1. AlN, Li_Al-Vac_N, charge -2, spin 1/2, about Cs symmetry, nucleus: Al with 3 N at 1.92 to 1.96 Å, 2.99 Å from the atom with the most spin, mean of 2 alike: DD-PBE0 on HSE06 geometries (remark: the isotropic part lacks core polarization) isotropic ²⁷Al hyperfine coupling a 86.1 MHz, axial ²⁷Al hyperfine coupling b (A∥ = a + 2b) 13.6 MHz
2. sapphire (Al2O3), Ir_i, charge 0, spin 1/2, about C1 symmetry, nucleus: Al with 5 O at 1.80 to 2.02 Å, 2.4 Å from the atom with the most spin: PBEsol on HSE06 geometries (remark: this charge is never the stable one; the isotropic part lacks core polarization) isotropic ²⁷Al hyperfine coupling a -16.8 MHz, axial ²⁷Al hyperfine coupling b (A∥ = a + 2b) -0.40 MHz